crystal  space group  system  theory  calculated band gap E_g [eV]
orthorhombic C₆H₅I₂N  P2₁2₁2₁  +1% biaxial strain parallel to (010)  HSEsol+SOC  3.72
TaNi2B4  Immm  at 4.5 GPa  SOGGA  0.00